## monoclinic ordered Zr0.5Ti0.5O2 (C2/c)
r2SCAN+U results
volume per atom: 11 Å^3/atom